Computed values

Hf-Ta-Au compound Hf2TaAu (P4/mmm), Mo_Ta, site fraction 1/8 by DFT (PBEsol) -> substitution energy -0.39 eV